Calculated properties

- CsRbS (P63/mmc): DFT-PBEsol polycrystalline shear modulus in the Voigt-Reuss-Hill approximation 10.51 GPa, E_Hill 26.51 GPa, elastic constant C11 40.47 GPa, elastic constant C12 23.21 GPa, elastic constant C13 9.81 GPa
- Nb2InC (R3m): DFT-HSE06 volume per atom 15.6 A^3/atom
- ZrMoSe₃Te (P3m1), pressure: 4 GPa: rVV10 volume per atom 22.7 A^3/atom
- WGa2 (R-3m): DFT-PBEsol (remark: without LO-TO splitting) highest-frequency Γ mode without LO–TO splitting 333 cm⁻¹
- Nb₃Au (Pm3̄n): DFT-PBEsol ΔHf -0.14 eV/atom
- CaIrSn (P4/nmm), +3% biaxial strain in the (001) plane: r²SCAN+SOC volume per atom 24.0 A^3/atom
- CsRbCa2As2 (P4mm): v2-sregTM hole conductivity effective mass (directional harmonic mean) 0.987 m0
- In₃GaP₃Sb (R3m), -3% [11̄00] uniaxial strain: PET-OMat-S (machine-learned potential) (remark: without LO-TO splitting) highest-frequency Γ mode without LO–TO splitting 335 cm⁻¹